DFT results

HfO2 in Pca21, Si on Hf's site next to interstitial O, in its lowest form at each charge; r2SCAN meta-GGA (remark: the supercell may bias an open shell's anisotropy; not checked against measurements); linear strain dependence of the formation energy under in-plane biaxial tension on (001), defect charge +1, Fermi level pinned at the valence band edge -192 meV/%; ∂E_form/∂ε for [100] uniaxial loading with free lateral relaxation, tensile strain positive, charge +1, Fermi energy at the VBM -101 meV/%
alpha-Al2O3 in R-3c, interstitial W, in its lowest form at each charge; DD-r²SCAN (remark: the supercell may bias an open shell's anisotropy; not checked against measurements); linear strain dependence of the formation energy under in-plane biaxial tension on (001), defect charge +1, Fermi level pinned at the valence band edge -413 meV/%; rate of change of the formation energy with uniaxial-stress tensile strain along [100], q = +1, Fermi energy at the valence band edge, lowest value over orientations -162 meV/%; max ∂E_form/∂ε for [100] uniaxial stress, tension positive, maximum taken over orientations, charge state q = +1, εF = VBM -137 meV/%